Computed values

Within rev-vdW-DF2, the reaction N2H4* → NH2NH* + H* on Mo(110) precovered with 1.7 C6H6 per nm² (1.75 nm² cell) (remark: this method missed its lab check on clean surfaces' barriers; any barrier to entering the layer is left out) is found to have an energy of the transition state relative to the gas-phase reactant of -0.89 eV.
the reaction SiH3Cl* → SiH2Cl* + H* on Ni-terminated δ-Ni2Si(100) (axes b < a < c) precovered with 5.7 Cl per nm² (1.05 nm² cell) was studied in rev-vdW-DF2 (remark: not checked against measurements; the layer rearranges into a higher form than its reference, and a lower one may exist), where its reaction energy (each species adsorbed separately) equals -0.23 eV.